Computed values

| Compound | Space group | Theory | Remark | Mixing enthalpy with respect to P4mm KBiAlTaO6 and P4mm LiBiAlTaO6 [meV/atom] |
|---|---|---|---|---|
| Ta2Al2Bi2LiKO12 | I4mm, No. 107 | DFT-PBEsol | doubtful: it includes the strain energy of another functional's geometry | 0.564 |